DFT results

PaMnSr2O6 in I4/mmm by r2SCAN+U => distance to the next valence band of its spin 1.72 eV
MnBi2TlO6 in P1 by r2SCAN+U => distance to the next valence band of its spin 0.27 eV
C34H32CoN6O6 in P-1 by r2SCAN+rVV10 => distance to the next valence band of its spin 0.03 eV, distance to the valence top of the other spin 0.26 eV
BaCo(SeO3)2 in Pnma by r2SCAN+U => distance to the next valence band of its spin 0.00 eV
RbNpBr6 in C2/m by r2SCAN+rVV10 => distance to the next valence band of its spin 0.23 eV
Pd2CuRb3F9 in C2/m by r2SCAN => distance to the next valence band of its spin 0.08 eV
VBaLiF6 in C2 by r2SCAN+U => distance to the next valence band of its spin 0.00 eV
SnCoTeO6 in P-31c by r2SCAN+U => distance to the next valence band of its spin 0.04 eV